Computed values

Formula & Space group & Case & Theory & Remark & Result \\
\hline
SrMgVF6 & P-31c & at 300 K & r2SCAN+U & - & lattice thermal conductivity (a) 4.3 W/(m K); lattice thermal conductivity (b) 4.3 W/(m K); lattice thermal conductivity (c) 3.6 W/(m K) \\
tetragonal SrPd2Sb2 & #129 & - & r2SCAN & without LO-TO splitting & top optical phonon 178 cm⁻¹ \\
monoclinic SrMnOSe & #11 & - & r2SCAN and HSE06 & - & electronic permittivity 4.29; ionic permittivity 4.22; refractive index 2.07; birefringence 0.173; reflectance below the gap 0.122; electronic polarisability 11.1 Å³ per formula unit \\
monoclinic Bi4Ti3O12 & #9 & - & r2SCAN & without LO-TO splitting & top optical phonon 861 cm⁻¹ \\
rhombohedral Sr3Lu4O9 & #146 & - & r2SCAN & - & largest shear thickness coupling k2 0.9 %; largest clamped film e31f 0.31 C/m²; largest harvesting figure 0.8 GPa \\
monoclinic MgCo2V2O8 & #12 & - & r2SCAN+U & - & mean on site force constant (Mg) 151 N/m; mean on site force constant (Co) 167 N/m; mean on site force constant (V) 740 N/m; mean on site force constant (O) 235 N/m \\
WOF3 & P212121 & at 600 K & r2SCAN+U & - & lattice thermal conductivity within one 100 nm grain (a) 0.94 W/(m K); lattice thermal conductivity within one 100 nm grain (b) 1.7 W/(m K); lattice thermal conductivity within one 100 nm grain (c) 1.2 W/(m K) \\
orthorhombic Hg2CdTe2Se & #36 & - & HSE06 with spin–orbit coupling & - & undoped Seebeck coefficient (a, 300 K) -346 μV/K; undoped Seebeck coefficient (a, 600 K) -190 μV/K; undoped Seebeck coefficient (a, 900 K) -143 μV/K; undoped Seebeck coefficient (b, 300 K) -354 μV/K; undoped Seebeck coefficient (b, 600 K) -189 μV/K; undoped Seebeck coefficient (b, 900 K) -140 μV/K \\
tetragonal ErVO4 & #141 & at 600 K & r2SCAN & - & frequency below which heat is carried in 100 nm grains (50%) 74 cm-1; frequency below which heat is carried in 100 nm grains (90%) 329 cm-1 \\
orthorhombic LaCrS3 & #62 & at 600 K & r2SCAN & - & lattice thermal conductivity 2.5 W/(m K); isotopically pure lattice thermal conductivity 2.5 W/(m K); lattice thermal conductivity in 100 nm grains 2.0 W/(m K); lattice thermal diffusivity 1.2 mm²/s; isochoric heat capacity 2.04 MJ/(m³ K); heat capacity weighted anharmonic linewidth percent of frequency 2.2 \\
AgCuIn2Te2Se2 & C2 & at 300 K & r2SCAN+rVV10 & - & median free path (heat carriers) 72 nm; median speed (heat carriers) 1.7 km/s; median lifetime (heat carriers) 42 ps \\
monoclinic Mn2Fe(PO4)3 & #15 & - & r2SCAN+U & - & mean on site force constant (Mn) 340 N/m; mean on site force constant (Fe) 179 N/m; mean on site force constant (P) 962 N/m; mean on site force constant (O) 343 N/m \\